Calculated properties

crystal  method  remark  segregation energy relative to the most stable site in bulk W (negative = favourable) [eV]
H diffusion along the Σ5(210)[001] symmetric tilt GB in bcc W  RPBE  the same calculation in r2SCAN missed its lab check  -0.97